| formula | space group | theory | result |
|---|---|---|---|
| hexagonal LuAuIn | P6̄2m | r²SCAN | PDOS(EF) of lutetium 5d orbitals per eV per atom of Lu 0.44; PDOS(EF) of lutetium 4f orbitals per eV per atom of Lu 0.001; PDOS(EF) of gold 5d orbitals per eV per atom of Au 0.053; PDOS(EF) of indium 5s orbitals per eV per atom of In 0.024; PDOS(EF) of indium 5p orbitals per eV per atom of In 0.25 |
| triclinic Li₄Cr₃V₃O₁₂ | P1̄ | r2SCAN+U | energy above hull (E_hull) 61 meV per atom; ρ_calc 4.15 g/cc |
| TlAgCeBr6 | P-31c | r2SCAN+rVV10 | volume per atom 34.7 Å³/atom |
| tetragonal CaHfRh | P4/nmm | r²SCAN | hyperbolic bandwidth 0.00 eV; average imaginary part of the interband relative permittivity (800–2500 nm) 19 |